{"compound": "CsAgBr2", "space_group": "P4/mmm", "method": "r²SCAN", "remark": "doubtful: the cell and its end members may not have kept one structure", "energy of mixing from AgBr and CsBr in the Fm-3m structure [meV/atom]": 281.4}
{"compound": "CsAg3Br4", "space_group": "#221", "method": "GGA-PBEsol", "remark": "doubtful: the cell and its end members may not have kept one structure", "energy of mixing from AgBr and CsBr in the Fm-3m structure [meV/atom]": 267.4}